Computed values

wurtzite AlN (P63mc), Ti on Al's site next to Y on Al's site, charge +1, atom: Ti with 4 N at 1.88 to 1.96 Å, part of the defect by r²SCAN → net Bader charge on Ti in the ground state 1.98 e
the aqueous reaction HCl + Hf(OH)3(OHfF2(OH)) → HfF2Cl(OH) + Hf(OH)4, undissociated molecules at 1 mol/L in pure water, no explicit solvent by ωB97M-V/C-PCM//B3LYP-D4 (remark: checked against only a few measurements) → Gibbs free energy of reaction at 25 °C -20.5 kJ mol⁻¹
capacitor at V = 0 (film: wurtzite Zn0.67Mg0.33O (0001), both electrodes: TaC (111) with C termination), 8 cation planes thick, ordered alloy with zigzag chains of the rarer cation, rock-salt TaC strained to fit the film, abrupt single-domain model by r2SCAN+rVV10 (remark: not checked against measurements; a band edge is near the Fermi level in r2SCAN+rVV10, so carriers may spill into the film) → through-thickness electric field in the film (positive along P, negative against it) 10.7 MV/cm
rutile TiO2/SiO2 (101) superlattice, 3 and 1 cation planes in turn, stress-free, space group P21/c, the ideal rutile cell's axes by r2SCAN+rVV10 (remark: this method missed its lab check; undoped rutile TiO2 comes out much too soft) → frequency of the soft mode polarized along a 114 cm^-1, soft-mode frequency along the b axis 66 cm^-1, frequency of the soft mode polarized along c 82 cm^-1, ratio of the soft-mode dielectric strength to the ionic permittivity along a 0.59, soft-mode fraction of the ionic dielectric constant along b 0.37, relative weight of the soft mode in the phonon part of the permittivity (E ∥ c) 0.36